r2SCAN+rVV10 predicts that a surface Al atom (bonded to 5 O, and to N of the adsorbate; 1.8 Å below the adsorbate-free surface's top heavy atom) beside intact adsorbed W(NtBu)2(NMe2)2 on Al2O3 (amorphous, 7.2 surface OH per nm²) (coverage 0.45 per nm²) (remark: one small patch, and a learned potential made the glass; the surface is metastable, as it has a lower form; at best metastable, as a reacted form is lower) has a smallest bond length d(Al–O) of 1.83 angstrom, a max. Al-O bond distance of 2.22 angstrom and a bond length between surface Al and adsorbate N of 1.98 angstrom.